Simulation summary

Formula  Symmetry  Case  Functional  Remark  Result
Rh2Te3  Pbcn  -  GGA-PBE  -  atomic volume 23 Å^3/atom
TbPd5In4  R-3m  -  GGA-PBE  4f moments left out  magnetic moment per atom 0.0 μB per atom
Si2SbH7  Pmn21  -  r2SCAN+D4  -  atomic volume 15 Å^3/atom
ReYB2  Pnma  -  r²SCAN  -  mass density 9.75 g/cm³; signed distance to the hull of all other phases (positive above) -10 meV atom⁻¹; cohesive energy 6.59 eV atom⁻¹; DOS(E_F) 0.12 per eV per atom
TiScRbO4  P21/m  -  r2SCAN+rVV10  -  G 39 GPa; E 102 GPa
BiCuBa  P63/mmc  compare: mixture  RPBE against the same mixture  -  RPBE formation energy with respect to the mixture of competing phases 20 meV atom⁻¹
LuAP (LuAP)  -  -  DD-r2SCANH with spin-orbit coupling  -  calculated band-gap energy 9.1 eV
CdKP  P63/mmc  -  HSEsol  -  atomic volume 27 Å^3/atom
NaNbSe2  P63/mmc  -  r²SCAN  -  G 45 GPa; E 110 GPa
CaTcO3  Pnma  -  r2SCAN+rVV10  -  magnetic moment per atom 0.0 μB per atom
ZrLi2S3  C2/m  -  GGA-PBE  -  formation enthalpy -1.5 eV atom⁻¹
ScYGe  R3m  -  r²SCAN  -  magnetic moment per atom 0.0 μB per atom
Os2NdB2  Fddd  -  GGA-PBE  -  formation enthalpy -0.4 eV atom⁻¹
KCa2Ta3O10  Amm2  -  r²SCAN  -  atomic volume 14 Å^3/atom
alpha-sodium aluminate  -  -  AFQMC on cohesion (against r2SCAN)  -  AFQMC correction to the cohesive energy 0.02 eV atom⁻¹
Ni6Mg  R-3  -  r²SCAN  -  formation enthalpy 0.0 eV atom⁻¹